Simulation summary

compound & symmetry & theory & elastic-constant Debye temperature T$_D$ [K] \\
\hline
Ti$_3$MoGa$_2$ & Cmmm & r2SCAN & 437.0 \\
Ag$_2$MgI$_4$ & Cmmm & vdW-DF2 & 146.8 \\